First-principles data

Compound & Space group & System & Theory & Theoretical maximum gap around the Fermi energy [eV] & Theoretical occupied-unoccupied gap [eV] \\
\hline
LiC & Immm & Li(i)^{×} center, 32-atom cell & PBE & 3.167 & 0.000 \\